Simulation summary

Q: What does GGA-PBEsol give for dihafnium sulfide (Hf$_2$S) [P6$_3$/mmc] (+0.75% shear strain between [0001] and [11-20])?
A: The electronic density of states near the Fermi level (within about 0.2 eV) is 0.456 states/eV per atom, the strain energy per atom is 0.351 meV/atom and the shear stress is 0.791 GPa.

Q: What does GGA-PBEsol give for the Y-Fe-Ga compound Y$_3$FeGa$_5$ [P$\bar{6}$2m]?
A: The electronic density of states near the Fermi level (within about 0.2 eV) is 0.762 states/eV per atom, the spin polarization ratio near the Fermi energy is -55.30 %, the largest on-site spin moment is 1.334 Bohr magnetons, the E$_{MAE}$ (easy axis > 0) is 0.056 meV/atom, the magnetocrystalline anisotropy energy per unit volume (positive values favor an easy axis) is 0.481 MJ/m³ and the orbital magnetic moment of the most magnetic element is 0.143 Bohr magnetons.

Task: estimate the HSE result for TaRh$_3$B (tantalum rhodium boride) [Pm$\bar{3}$m].
Answer: electronic density of states near the Fermi level (within about 0.2 eV) 0.902 states/eV per atom

Task: estimate the HSE result for the Ta-Mo-Co-Cu compound TaMoCo$_3$Cu [R3m].
Answer: electronic density of states near the Fermi level (within about 0.2 eV) 0.513 states/eV per atom, spin polarization ratio near the Fermi energy -20.44 % and largest on-site spin moment 2.156 Bohr magnetons

Q: What does GGA-PBEsol give for Hf6ScGaN [F-43m]?
A: The electronic density of states near the Fermi level (within about 0.2 eV) is 1.071 states/eV per atom.

Q: What does GGA-PBEsol give for Ti$_4$MoSi$_3$ (titanium molybdenum silicide) [Cmmm] (at 8 GPa)?
A: The electronic density of states near the Fermi level (within about 0.2 eV) is 0.854 states/eV per atom.

Q: What does GGA-PBEsol give for the Mn-Fe-Pt-Ni compound MnFePt$_2$Ni$_4$ [Pmm2] (-0.8% biaxial strain in the (001) plane)?
A: The electronic density of states near the Fermi level (within about 0.2 eV) is 0.872 states/eV per atom, the spin polarization ratio near the Fermi energy is -16.36 %, the largest on-site spin moment is 3.341 Bohr magnetons, the strain energy per atom is 1.505 meV/atom and the direction-averaged in-plane stress σ$_{ip}$ (positive for tension) is -2.343 GPa.

Task: estimate the WC result for the V-Ru compound VRu$_3$ [P6$_3$/mmc] (+5.4% shear strain between [0001] and [11-20]).
Answer: electronic density of states near the Fermi level (within about 0.2 eV) 1.305 states/eV per atom

Q: What does GGA-PBEsol give for Cr8Al [I4/mmm] (-0.5% uniaxial strain along [001])?
A: The electronic density of states near the Fermi level (within about 0.2 eV) is 0.714 states/eV per atom, the strain energy per atom is 0.382 meV/atom and the uniaxial stress (+ tensile, − compressive) is -2.131 GPa.

Task: estimate the SCAN result for the Cu-Ag compound CuAg$_3$ [Pm$\bar{3}$m] (remark: doubtful).
Answer: electronic density of states near the Fermi level (within about 0.2 eV) 0.323 states/eV per atom

Task: estimate the GGA-PBEsol result for RuPdNi$_2$B$_2$ (ruthenium palladium nickel boride) [Fmm2] (remark: doubtful: the average over energy may be far from the value at the Fermi level itself, and can even change the other way).
Answer: electronic density of states near the Fermi level (within about 0.2 eV) 0.505 states/eV per atom

Task: estimate the r²SCAN result for VZrS$_3$Se [Pm].
Answer: electronic density of states near the Fermi level (within about 0.2 eV) 0.322 states/eV per atom, spin polarization ratio near the Fermi energy 80.98 % and largest on-site spin moment 1.248 Bohr magnetons

Q: What does optB88-vdW give for Ta4Pt5Pd [P4/mmm]?
A: The electronic density of states near the Fermi level (within about 0.2 eV) is 0.627 states/eV per atom.

Task: estimate the vdW-DF2 result for the Fe-Pt-Ni-Cu compound FePtNiCu [I$\bar{4}$m2] (on the lattice of FePtPdCu).
Answer: electronic density of states near the Fermi level (within about 0.2 eV) 0.621 states/eV per atom, mean Fermi velocity ⟨v$_F$⟩ 3.745 10⁵ m/s, spin polarization ratio near the Fermi energy -53.69 % and largest on-site spin moment 3.076 Bohr magnetons

Task: estimate the GGA-PBEsol result for the Mn-Fe-Ni-Ga compound MnFeNi$_4$Ga$_2$ [P4/mmm].
Answer: electronic density of states near the Fermi level (within about 0.2 eV) 0.747 states/eV per atom, spin polarization ratio near the Fermi energy -48.60 % and largest on-site spin moment 3.177 Bohr magnetons

Task: estimate the GGA-PBEsol result for Al$_2$Ge$_3$ (aluminum germanide) [Fmmm].
Answer: electronic density of states near the Fermi level (within about 0.2 eV) 0.455 states/eV per atom

Q: What does optB88-vdW give for the Au-Ni-In-Sn compound AuNi$_2$InSn$_4$ [P$\bar{3}$m1] (+1% biaxial strain in the (11-20) plane)?
A: The electronic density of states near the Fermi level (within about 0.2 eV) is 0.432 states/eV per atom.

Task: estimate the r²SCAN result for CoPtNi$_2$Si$_4$ (cobalt platinum nickel silicide) [I4mm].
Answer: electronic density of states near the Fermi level (within about 0.2 eV) 0.291 states/eV per atom, G$_{VRH}$ 67.53 GPa, VRH-averaged elastic modulus E 179.3 GPa, elastic constant C$_{11}$ 275.4 GPa, elastic constant C$_{12}$ 165.7 GPa and elastic constant C$_{13}$ 116.9 GPa

Q: What does HSE give for the Y-Pd-Sn compound YPd$_2$Sn$_2$ [I4/mmm]?
A: The electronic density of states near the Fermi level (within about 0.2 eV) is 0.394 states/eV per atom.

Q: What does LDA give for AgVS$_2$ (silver vanadium sulfide) [R3m]?
A: The electronic density of states near the Fermi level (within about 0.2 eV) is 0.490 states/eV per atom and the mean Fermi velocity ⟨v$_F$⟩ is 3.495 10⁵ m/s.

Task: estimate the rMGGAC result for Fe$_2$WCSn [P4/mmm].
Answer: electronic density of states near the Fermi level (within about 0.2 eV) 0.535 states/eV per atom, spin polarization ratio near the Fermi energy -78.12 % and largest on-site spin moment 2.353 Bohr magnetons

Q: What does GGA-PBEsol give for the Co-Ni-Fe compound CoNiFe$_6$ [Cmmm] (+4.5% shear strain between [010] and [100])?
A: The electronic density of states near the Fermi level (within about 0.2 eV) is 0.992 states/eV per atom, the spin polarization ratio near the Fermi energy is -7.14 %, the largest on-site spin moment is 2.441 Bohr magnetons, the strain energy per atom is 9.528 meV/atom and the shear stress is 6.368 GPa.

Task: estimate the LDA result for the Co-Cu-Al compound Co$_2$Cu$_3$Al$_3$ [Pmmm].
Answer: electronic density of states near the Fermi level (within about 0.2 eV) 0.544 states/eV per atom, spin polarization ratio near the Fermi energy -1.40 % and largest on-site spin moment 0.205 Bohr magnetons

Q: What does PBEsol+D3(BJ) give for SrAg2Ga3 [P6/mmm]?
A: The electronic density of states near the Fermi level (within about 0.2 eV) is 0.262 states/eV per atom.

Task: estimate the HISS+SOC result for the Y-Pd-Al compound YPdAl$_5$ [P4/mmm] (-0.5% uniaxial strain along [100]).
Answer: electronic density of states near the Fermi level (within about 0.2 eV) 0.255 states/eV per atom

Task: estimate the LDA result for CoNiCl$_6$ (cobalt nickel chloride) [P$\bar{3}$1m].
Answer: electronic density of states near the Fermi level (within about 0.2 eV) 0.506 states/eV per atom, spin polarization ratio near the Fermi energy 92.14 % and largest on-site spin moment 0.736 Bohr magnetons

Q: What does vdW-DF-cx give for Mn$_3$Ge (manganese germanide) [I4/mmm]?
A: The electronic density of states near the Fermi level (within about 0.2 eV) is 0.652 states/eV per atom, the mean Fermi velocity ⟨v$_F$⟩ is 2.644 10⁵ m/s, the spin polarization ratio near the Fermi energy is -52.54 % and the largest on-site spin moment is 2.574 Bohr magnetons.
Measurements on it find an ordered moment of 1.9 μB (D0_22, for Mn, 298 K, composition Mn3.4Ge, site II).

Task: estimate the LAK result for TiRu2MoN4 [P-3m1] (at 3 GPa).
Answer: electronic density of states near the Fermi level (within about 0.2 eV) 0.844 states/eV per atom

Task: estimate the SCAN+rVV10 result for the Pt-Co-Ni compound PtCoNi$_4$ [Pmmm] (on the lattice of MnCoNi4).
Answer: electronic density of states near the Fermi level (within about 0.2 eV) 0.842 states/eV per atom, spin polarization ratio near the Fermi energy -63.89 % and largest on-site spin moment 1.990 Bohr magnetons

Q: What does r2SCAN-L give for CaNi$_2$Sb$_2$ (calcium nickel antimonide) [I4/mmm]?
A: The electronic density of states near the Fermi level (within about 0.2 eV) is 0.491 states/eV per atom.

Task: estimate the PBEsol+D3(BJ) result for the Ag-Cd-In-Ga compound Ag$_2$Cd$_2$InGa [Pm].
Answer: electronic density of states near the Fermi level (within about 0.2 eV) 0.309 states/eV per atom

Q: What does GGA-PBEsol give for the Zr-Mn-Ni compound Zr$_8$MnNi [C2/m] (+1.5% uniaxial strain along [010], other dimensions held)?
A: The electronic density of states near the Fermi level (within about 0.2 eV) is 1.247 states/eV per atom, the strain energy per atom is 2.392 meV/atom and the uniaxial stress (+ tensile, − compressive) is 2.623 GPa.